Calculated properties

With PBEsol+U, we obtain for MgBeZn<sub>4</sub>S<sub>6</sub> [P3m1] (remark: doubtful) a m<sub>e</sub>* of 0.22 mₑ.
With DFT-PBEsol, we obtain for Cs2AgCl7 [I4/mmm] a m<sub>e</sub>* of 0.42 mₑ.
Calculations on Al<sub>2</sub>SSe<sub>2</sub> [Imm2] with DFT-r2SCAN yield a m<sub>e</sub>* of 0.38 mₑ.
With rev-vdW-DF2, we obtain for Ag2MgHgF6 [R-3] a m<sub>e</sub>* of 0.45 mₑ.
With DFT-r2SCAN, we obtain for RbK2I3 [P-3m1] a m<sub>e</sub>* of 0.34 mₑ.
Calculations on LiNbRhGa [F-43m] with mBJ yield a m<sub>e</sub>* of 0.25 mₑ.
With DFT-r2SCAN, we obtain for MgHgZn<sub>3</sub>Te<sub>5</sub> [R3m] a m<sub>e</sub>* of 0.09 mₑ.
With LAK, we obtain for Ba<sub>2</sub>AuAlO<sub>4</sub> [P4/mmm] (remark: doubtful) a m<sub>e</sub>* of 0.99 mₑ.
With DFT-r2SCAN, we obtain for PbLu<sub>2</sub>O<sub>4</sub> [Cmcm] a m<sub>e</sub>* of 0.45 mₑ.
With DFT-PBEsol, we obtain for NaPbSeCl [R3m] a m<sub>e</sub>* of 0.33 mₑ.
Calculations on CuAgGa<sub>4</sub>As<sub>2</sub>S<sub>4</sub> [C222] with HISS yield a m<sub>e</sub>* of 0.19 mₑ.
With DFT-r2SCAN, we obtain for BeNa<sub>2</sub>I<sub>3</sub>Br [Cm] a m<sub>e</sub>* of 0.33 mₑ.
With HISS, we obtain for In5GaAsP3Sb2 [P1] a m<sub>e</sub>* of 0.07 mₑ.
Calculations on Ca<sub>2</sub>BiSbO<sub>6</sub> [R-3] with DFT-r2SCAN yield a m<sub>e</sub>* of 0.60 mₑ.
Calculations on LiScAuAl [F-43m] with DFT-PBEsol yield a m<sub>e</sub>* of 0.83 mₑ.
Calculations on tetragonal Zn2AsBr [P-4m2] with DFT-PBEsol yield a m<sub>e</sub>* of 0.11 mₑ.
With DFT-PBEsol, we obtain for Be<sub>2</sub>Zn<sub>2</sub>Te<sub>3</sub>Se [C2] a m<sub>e</sub>* of 0.27 mₑ.
With DFT-r2SCAN, we obtain for Cu2ZrSTe2 [C2/m] a m<sub>e</sub>* of 0.93 mₑ.
With EV93, we obtain for SnC<sub>7</sub> [P-43m] (remark: doubtful) a m<sub>e</sub>* of 0.47 mₑ.
With DFT-PBEsol, we obtain for Na<sub>2</sub>Au<sub>2</sub>Se<sub>3</sub>S [Amm2] a m<sub>e</sub>* of 0.59 mₑ.
Calculations on Cu<sub>2</sub>HgSiS<sub>4</sub> [Pc] with HSE12s yield a m<sub>e</sub>* of 0.24 mₑ.
With optB88-vdW, we obtain for BaSrCa<sub>2</sub>I<sub>8</sub> [Immm] a m<sub>e</sub>* of 0.45 mₑ.
Calculations on NaAgPtF<sub>6</sub> [P312] with r2SCAN-L (remark: doubtful) yield a m<sub>e</sub>* of 3.76 mₑ.
Calculations on RbCuZnSe<sub>2</sub> [Cmme] with DFT-r2SCAN yield a m<sub>e</sub>* of 0.28 mₑ.
With HSE12, we obtain for YCuSTe [R-3m] (remark: doubtful) a m<sub>e</sub>* of 0.47 mₑ.
Calculations on Cu2AlGaO4 [P-3m1] (1 + 1 superlattice) with TASK yield a m<sub>e</sub>* of 0.60 mₑ.
With WC, we obtain for Na<sub>2</sub>YBiTe<sub>4</sub> [P2/m] (remark: doubtful) a m<sub>e</sub>* of 0.18 mₑ.
With DFT-r2SCAN, we obtain for AcLuO<sub>2</sub>Se [C2/m] a m<sub>e</sub>* of 0.47 mₑ.
Calculations on Ga4Al2P3As3 [P-4m2] with PBEsol+D3(BJ) yield a m<sub>e</sub>* of 0.30 mₑ.
With AM05, we obtain for Ca4Zn2SbAsBi2 [Cm] (remark: doubtful: the gap is so narrow that the bands may be inverted) a m<sub>e</sub>* of 0.30 mₑ.
Calculations on Cs2KRbS2 [P-4m2] with DFT-r2SCAN yield a m<sub>e</sub>* of 0.37 mₑ.
With DFT-PBEsol, we obtain for Cd<sub>3</sub>Zn<sub>2</sub>SeTe<sub>4</sub> [R3m] a m<sub>e</sub>* of 0.06 mₑ.